Simulation summary

formula	system	functional	remark	stable charge from the valence band maximum to the conduction band minimum of InAs [e]
vacant oxygen site near the boundary between the Al2O3 overlayer and indium-terminated InAs(001)	5.6 Å into the amorphous Al2O3 from interface 2, the lower cation-terminated (001) face of InAs against Al2O3, at a site bonded to 2 Al	r2SCAN	one site in one model; shallow levels aren't counted; includes a wider rearrangement of the stack; a lower structure may be missing	2